Compound & Symmetry & experimental value & Functional & Result \\
\hline
PbSb2O6 & No. 162 & - & r2SCAN & density 6.85 g/cm^3; energy relative to competing phases -82 meV/atom; atomisation energy per atom 4.32 eV per atom \\
fergusonite NbLuO4 & No. 15 & - & r2SCAN & density 7.75 g/cm^3; energy relative to competing phases -105 meV/atom; atomisation energy per atom 7.11 eV per atom \\
Pd5La & No. 191 & - & r2SCAN & density 10.07 g/cm^3; energy relative to competing phases -36 meV/atom; atomisation energy per atom 4.67 eV per atom; DOS at the Fermi level 0.99 per eV per atom \\
RhK2C2 & No. 164 & - & r²SCAN+rVV10 & density 2.85 g/cm^3; energy relative to competing phases 237 meV/atom; atomisation energy per atom 4.40 eV per atom; DOS at the Fermi level 0.26 per eV per atom \\
Fe2Li3O5 & No. 12 & - & r²SCAN+U & density 4.11 g/cm^3; energy relative to competing phases 8 meV/atom \\
BaC & C2/m & - & r²SCAN+rVV10 & density 3.66 g/cm^3; atomisation energy per atom 5.05 eV per atom; DOS at the Fermi level 0.65 per eV per atom \\
LiCsS & No. 129 & - & r2SCAN & density 3.65 g/cm^3; energy relative to competing phases -12 meV/atom; atomisation energy per atom 3.12 eV per atom \\
SnCs2S3 & No. 63 & - & r²SCAN+rVV10 & density 4.00 g/cm^3; energy relative to competing phases 26 meV/atom; atomisation energy per atom 3.51 eV per atom \\
Y9Ru2Cu4 & P-1 & - & r2SCAN & density 5.86 g/cm^3; energy relative to competing phases 42 meV/atom; atomisation energy per atom 4.59 eV per atom; DOS at the Fermi level 0.95 per eV per atom \\
GaLiF4 & No. 65 & - & r2SCAN & density 4.06 g/cm^3; atomisation energy per atom 4.33 eV per atom \\
Ca2SiO4 & No. 33 & density = 3.14 g/cm³ (α'L) & r2SCAN & density 3.17 g/cm^3; energy relative to competing phases 21 meV/atom; atomisation energy per atom 6.19 eV per atom \\
Pd2BaGe2 & No. 139 & - & PBEsol & density 7.77 g/cm^3; DOS at the Fermi level 0.65 per eV per atom \\